{"compound": "amorphous Al2O3 with 7.2 OH per nm²", "system": "reaction O-H* + MoCl5 → O-MoCl4* + HCl at a full inhibitor layer of CF3C2H4SH (bound by CF3C2H4SH + OH* → C3H4SF3* + H2O; 2.7 per nm²), 1.11 nm² cell", "method": "r²SCAN+rVV10", "remark": "an unconfirmed saddle; one patch of a glass that a learned potential made; other bonds change too; the slab has a lower form", "reacting H-Cl distance at the transition state [Å]": 1.47, "reacting Mo-O distance at the transition state [Å]": 1.91, "reacting O-H distance at the transition state [Å]": 1.32, "reacting Mo-Cl distance at the transition state [Å]": 2.92}
{"compound": "LiPt₂", "space_group": "Fd3̄m, #227", "system": "r2SCAN structure", "method": "r²SCAN", "mean Fermi velocity [×10⁵ m/s]": 8.39}
{"compound": "Cu (111), bare", "system": "reaction [C4H9N]H* + RuO4 → [C4H9N]ORuO2(OH)* at a full inhibitor layer of butylamine (bound by BuNH2 → C4H10N* + ½ H2; 6.1 per nm²), 1.48 nm² cell, gas at 10 Pa", "method": "transition-state theory on optB88-vdW//r²SCAN+rVV10", "remark": "not checked against measurements; an unconfirmed saddle; with estimated vibrations", "log10 of the reverse rate constant in s⁻¹ (250 °C)": -0.7, "log10 of the reaction probability per collision (250 °C)": -8.1}
{"compound": "Hf₀.₅Zr₀.₅O₂:Y (Pca2₁, 6.25% cation-site substitution, 1.56% of O sites vacant for charge balance)", "system": "clamped to the polar phase's (001) plane at 0% biaxial strain, in its own lowest orientation, one quasi-random Hf15Zr15Y2O63 cell", "method": "HSE06 on r²SCAN+rVV10 geometries", "remark": "not checked against measurements", "energy relative to the polar Pca21 film [meV per formula unit]": 0.0}